Computed values

Pd on Bi's site in rhombohedral Bi2Se3 in R-3m was studied in r²SCAN+rVV10, where its r$_{min}$(Pd–Se), charge state q = +1 equals 2.55 angstrom, its Pd off-site displacement, q = +1 equals 0.34 angstrom, its r$_{min}$(Pd–Se), charge state q = 0 equals 2.54 angstrom and its Pd off-site displacement, q = 0 equals 0.30 angstrom.